[DFT-r2SCAN] Sr3Al3Si2NbO14 in P321: onset of the high-absorption region (α ≥ 10/μm) = 4.568 eV, reflectivity at 589 nm = 8.481 %, refractive index at a wavelength of 589 nm = 1.822, optical constant k at λ = 589 nm = 0.000, refractive index at a wavelength of 193 nm = 1.892, optical constant k at λ = 193 nm = 0.411
[DFT-HSE06] LaSbO4 in C2/c, monoclinic: onset of the high-absorption region (α ≥ 10/μm) = 5.491 eV, reflectivity at 589 nm = 9.985 %, refractive index at a wavelength of 589 nm = 1.924, optical constant k at λ = 589 nm = 0.000, refractive index at a wavelength of 193 nm = 2.247, optical constant k at λ = 193 nm = 0.312
[DFT-PBEsol] In4Sn3O12 in P1: onset of the high-absorption region (α ≥ 10/μm) = 3.022 eV, reflectivity at 589 nm = 17.25 %, refractive index at a wavelength of 589 nm = 2.401, optical constant k at λ = 589 nm = 0.198, refractive index at a wavelength of 193 nm = 2.168, optical constant k at λ = 193 nm = 0.753
[DFT-PBEsol] Ir2As2TeSe in P21, monoclinic: onset of the high-absorption region (α ≥ 10/μm) = 1.775 eV, reflectivity at 589 nm = 50.99 %, refractive index at a wavelength of 589 nm = 5.692, optical constant k at λ = 589 nm = 1.296, refractive index at a wavelength of 193 nm = 1.596, optical constant k at λ = 193 nm = 2.647
[DFT-r2SCAN] AlIn3Sc2N6 in P31m, trigonal: onset of the high-absorption region (α ≥ 10/μm) = 3.457 eV, reflectivity at 589 nm = 21.13 %, refractive index at a wavelength of 589 nm = 2.673, refractive index at a wavelength of 193 nm = 2.186, optical constant k at λ = 193 nm = 1.832
[DD-RSH-CAM] Be8SeO7 in P3m1, trigonal: onset of the high-absorption region (α ≥ 10/μm) = 8.536 eV, reflectivity at 589 nm = 7.825 %, refractive index at a wavelength of 589 nm = 1.777, optical constant k at λ = 589 nm = 0.000, refractive index at a wavelength of 193 nm = 1.960, optical constant k at λ = 193 nm = 0.000
[DFT-r2SCAN] ScYO4 in Cm, monoclinic: onset of the high-absorption region (α ≥ 10/μm) = 4.683 eV, reflectivity at 589 nm = 12.72 %, refractive index at a wavelength of 589 nm = 2.108, optical constant k at λ = 589 nm = 0.000, refractive index at a wavelength of 193 nm = 2.533, optical constant k at λ = 193 nm = 0.764
[DFT-r2SCAN] Na6S2O9 in I4/mmm, Se substituting for O (6-fold site), 1 in 18: onset of the high-absorption region (α ≥ 10/μm) = 5.329 eV, reflectivity at 589 nm = 5.284 %, refractive index at a wavelength of 589 nm = 1.597, optical constant k at λ = 589 nm = 0.000, refractive index at a wavelength of 193 nm = 1.826
[HSEsol] Os4Si3Ge in R3, rhombohedral: onset of the high-absorption region (α ≥ 10/μm) = 1.540 eV, reflectivity at 589 nm = 43.62 %, refractive index at a wavelength of 589 nm = 4.686, optical constant k at λ = 589 nm = 0.958, refractive index at a wavelength of 193 nm = 3.429, optical constant k at λ = 193 nm = 1.952
[LC-ωPBE] HfTiZr2S8 in C2: onset of the high-absorption region (α ≥ 10/μm) = 6.769 eV, reflectivity at 589 nm = 15.27 %, refractive index at a wavelength of 589 nm = 2.283, optical constant k at λ = 589 nm = 0.000, refractive index at a wavelength of 193 nm = 3.060, optical constant k at λ = 193 nm = 0.005
[DFT-HSE06] ZnBa2AsSb in Cmc21, orthorhombic: onset of the high-absorption region (α ≥ 10/μm) = 1.604 eV, reflectivity at 589 nm = 38.68 %, refractive index at a wavelength of 589 nm = 4.132, optical constant k at λ = 589 nm = 0.785, refractive index at a wavelength of 193 nm = 1.276, optical constant k at λ = 193 nm = 1.973
[DFT-PBEsol] NbLuO4 in I41/amd, tetragonal: onset of the high-absorption region (α ≥ 10/μm) = 4.850 eV, reflectivity at 589 nm = 14.69 %, refractive index at a wavelength of 589 nm = 2.243, optical constant k at λ = 589 nm = 0.000, refractive index at a wavelength of 193 nm = 2.408, optical constant k at λ = 193 nm = 1.348